Calculated properties

HSE06 gives sulvanite Cu3NbTe4 (space group P-43m) a theoretical band-gap energy of 0.4 eV.

r²SCAN predicts that tetragonal CdPd2Gd2 (space group P4/mbm) has a formation energy of -0.8 eV per atom.

r2SCAN+rVV10 gives Mg2PtGa (space group P63/mmc) a modulus of elasticity in shear of 55 GPa and an elastic modulus of 138 GPa.

r²SCAN gives the tetragonal GaPt4Ni3(116) surface (space group I4/mmm) a work function φ of 4.8 eV.

r²SCAN gives cubic Ni3Zr3Sb4 (space group I-43d) a formation energy of -0.7 eV per atom.

r2SCAN+rVV10 predicts that orthorhombic MgCa4N (space group Cmcm) (remark: the magnetic order is undecided) has a largest atomic magnetic moment of 0.14 Bohr magnetons, a μ_0M_s of 0.02 T and a Fermi-level spin polarization magnitude of 47 %.

r²SCAN predicts that monoclinic MoZnO4 (space group P2/c) has a volumetric mass density of 5.72 g cm⁻³, a ΔE vs. competing phases of -26 meV atom⁻¹ and a cohesive energy of 5.06 eV per atom. Experiment gives MoZnO4 (P-1) a density of 4.34 g/cm³.

r²SCAN gives a Cu interstitial (Cu_i) in trigonal HfZnN2 (space group P3m1) (remark: may include the filling of a band) a Cu binding energy (one added atom) of -2.97 eV.

r²SCAN gives monoclinic Pd48GeP15 (space group Cm) a B_0 of 153 GPa.

r2SCAN+rVV10 predicts that CuMg2GaS4 (space group Pmn21) has a net magnetic moment μ of 0.0 μB per atom.

r²SCAN predicts that the rhombohedral BiGdO3(0001) surface (space group R-3) has a specific surface energy of 0.2 J/m².

r²SCAN predicts that the (112) surface of FePt2Cu (space group I4/mmm) has a specific surface energy of 1.9 J/m².

r²SCAN gives cubic Pd16C (space group Im-3m) a volumetric mass density of 11.52 g cm⁻³, a cohesive energy of 4.27 eV per atom and a density of states at the Fermi level of 1.256 per eV per atom.

HSE06 predicts that MgGeO3 (space group Pbca) has a formation energy of -2.2 eV per atom. As measured, MgGeO3 (phase not stated) has a formation enthalpy of -1208.3 kJ/mol (298 K).

r²SCAN gives tetragonal CaSb2S2F4 (space group I4/mmm) a formation energy of -2.1 eV per atom.

r2SCANh gives tetragonal Zn12Mg3CaSe16 (space group I-4m2) a theoretical energy gap including spin-orbit interaction of 2.60 eV, a volumetric mass density of 4.67 g cm⁻³ and a ΔE vs. competing phases of 45 meV atom⁻¹.

HSE06+D3 gives Hg3CdTe4 (space group P-43m) a cell volume per atom of 33 Å3/atom.

HSEsol gives orthorhombic Pd4RbCs7I24 (space group Fmm2) a net magnetic moment μ of 0.0 μB per atom.

r²SCAN predicts that the orthorhombic V2InO5(110) surface (space group Cmcm) has a work function φ of 4.1 eV.

r2SCAN+rVV10 gives the trigonal AlZn2Y3(01-14) surface (space group P-3m1) a specific surface energy of 1.3 J/m².

r²SCAN predicts that the cubic Ir7Tc(111) surface (space group Fm-3m) has a *H2O adsorption energy ΔE from r2SCAN of -0.85 eV, a *NH3 adsorption energy ΔE from r2SCAN of -1.43 eV and a r²SCAN relative adsorption energy ΔΔE_ads(H2O − NH3) of 0.579 eV.

HSE06 gives tetragonal SnSr2O4 (space group P4_2/ncm) a HSE06 Fermi surface complexity factor for electrons of 1, a minimum eigenvalue of the electron effective mass tensor at the HSE06 level of 0.35 m₀, a m_e* (HSE06, heaviest direction) of 0.48 m₀, a smallest HSE06 direct gap between the first and second conduction bands near the band edge of 0.65 eV, an assured electron complexity factor (HSE06) of 1 and an assured conduction-band density of states effective mass at the HSE06 level of 0.39 m₀.

r2SCAN+U predicts that Li4Cu3Mn3Sn2O16 (space group Cm) has a cell volume per atom of 10 Å3/atom.

r²SCAN predicts that monoclinic ZnRhSr2 (space group P2_1/m) has an E_surf for the lowest-energy termination of the most easily formed face of 0.33 J/m² and a work function Φ for the most stable facet and termination of 2.21 eV.

r2SCAN+rVV10 gives orthorhombic HgAg2GeTe2S2 (space group Pmn2_1) a modulus of elasticity in shear of 14 GPa and an elastic modulus of 38 GPa.

the study of a defect (r2SCAN+rVV10, against HSE06's band edges) gives an As substitutional on S (As_S) in CdI2-type SiS2 a formation energy of the defect with the Fermi level at mid-gap, under growth conditions that favour it of 1.70 eV.

r²SCAN gives orthorhombic VLuO4 (space group Cmcm) a net magnetic moment μ of 0.0 μB per atom.

HSE06 gives GeSi7 (space group I-43m) a theoretical band-gap energy of 1.1 eV.

r²SCAN predicts that L21 FeCo2Si has a r.m.s. velocity on the Fermi surface of 9.98 10⁵ m/s, an ω_p (E ∥ a) of 6.30 eV, a plasma frequency for light polarized along b of 6.30 eV and a ħω_p,c of 6.30 eV.

r2SCAN+rVV10 predicts that tetragonal Rh4Ba3Ge16 (space group I4/mmm) has a volumetric mass density of 6.98 g cm⁻³, a ΔE vs. competing phases of 24 meV atom⁻¹, a cohesive energy of 4.56 eV per atom and a density of states at the Fermi level of 0.46 per eV per atom.

B3LYP predicts that orthorhombic Au4Bi2O5 (space group Pnna) has a net magnetic moment μ of 0.0 μB per atom.

r2SCAN+rVV10 predicts that hexagonal GaLaCa (space group P6_3/mmc) has a volumetric mass density of 4.85 g cm⁻³, a ΔE vs. competing phases of -47 meV atom⁻¹, a cohesive energy of 3.68 eV per atom and a density of states at the Fermi level of 0.11 per eV per atom.